Calculated properties

We ran DFT (r2SCAN) on B migration by the interstitial mechanism in Ti2CN (I41/amd) (at the highest saddle for diffusion in three dimensions, B next to 1 N and 1 C) and found that its lower B vibrational frequency ħω normal to the jump path in a rigid host lattice is 114 meV and its upper local-mode energy ħω_⊥ of boron transverse to the path (frozen host) is 149 meV.